DFT results

Ba₂GaNbO₆ (P6₃/mmc, hexagonal), point defect K_Ba by the study of a defect (r²SCAN, against HSE06's band edges, with one trapped carrier's self-interaction removed) → defect formation energy for a midgap Fermi level, minimized over the allowed atomic chemical potentials 0.02 eV
ordered BeSe₀.₅S₀.₅ (I-42d, tetragonal), point defect P_S by the study of a defect (r²SCAN, against HSE06's band edges, with one trapped carrier's self-interaction removed) → defect formation energy for a midgap Fermi level, minimized over the allowed atomic chemical potentials 0.66 eV
ordered Mg₀.₂₅Cd₀.₇₅Te (I-42m, tetragonal), point defect Hᵢ by the study of a defect (r²SCAN+rVV10, against HSE06's band edges) → defect formation energy for a midgap Fermi level, minimized over the allowed atomic chemical potentials 2.11 eV
Li₂Mg₅In₂O₉ (Cm, monoclinic), point defect V_Li by the study of a defect (r²SCAN+rVV10, against HSE06's band edges, with one trapped carrier's self-interaction removed) → defect formation energy for a midgap Fermi level, minimized over the allowed atomic chemical potentials 1.20 eV
copper magnesium tin selenide (Cu₂MgSnSe₄) (I-4, tetragonal), point defect Hᵢ by the study of a defect (r²SCAN, against HSE06's band edges) → defect formation energy for a midgap Fermi level, minimized over the allowed atomic chemical potentials 1.48 eV
Ca₄SnSe₂S₃ (R-3m, rhombohedral), point defect Hᵢ by the study of a defect (r²SCAN, against HSE06's band edges) → defect formation energy for a midgap Fermi level, minimized over the allowed atomic chemical potentials 1.71 eV
Li2PbTe2 (P-3m1), interstitial H by the study of a defect (r²SCAN, against HSE06's band edges) → defect formation energy for a midgap Fermi level, minimized over the allowed atomic chemical potentials 2.00 eV
Au3NbTe4 (P-43m), interstitial H by the study of a defect (r²SCAN+rVV10, against HSE06's band edges) → defect formation energy for a midgap Fermi level, minimized over the allowed atomic chemical potentials 1.39 eV
LiWO₂ (P-1, triclinic), point defect Hᵢ by the study of a defect (r²SCAN, against HSE06's band edges) → defect formation energy for a midgap Fermi level, minimized over the allowed atomic chemical potentials 3.18 eV
sulvanite-type copper tantalum sulfide, point defect P_S by the study of a defect (r²SCAN, against HSE06's band edges) → defect formation energy for a midgap Fermi level, minimized over the allowed atomic chemical potentials 0.95 eV
Li₂ZnGaAlS₅ (P2₁, monoclinic), point defect P_S by the study of a defect (r²SCAN+rVV10, against HSE06's band edges) → defect formation energy for a midgap Fermi level, minimized over the allowed atomic chemical potentials 1.15 eV
MgWN2 (P63/mmc), Li on Mg's site by the study of a defect (r²SCAN, against HSE06's band edges) → defect formation energy for a midgap Fermi level, minimized over the allowed atomic chemical potentials -1.43 eV
calcium strontium orthosilicate (SrCaSiO₄) (Pnma, orthorhombic), point defect La_Sr by the study of a defect (r²SCAN, against HSE06's band edges, with one trapped carrier's self-interaction removed) → defect formation energy for a midgap Fermi level, minimized over the allowed atomic chemical potentials -1.24 eV
BeTe (F-43m), interstitial H by the study of a defect (r²SCAN, against HSE06's band edges) → defect formation energy for a midgap Fermi level, minimized over the allowed atomic chemical potentials 1.95 eV
Ca₅SnTe₆ (P-3m1, trigonal), point defect Hᵢ by the study of a defect (r²SCAN, against HSE06's band edges) → defect formation energy for a midgap Fermi level, minimized over the allowed atomic chemical potentials 1.76 eV
rutile HfO2 (P42/mnm), interstitial H by the study of a defect (r²SCAN, against HSE06's band edges) → defect formation energy for a midgap Fermi level, minimized over the allowed atomic chemical potentials 0.97 eV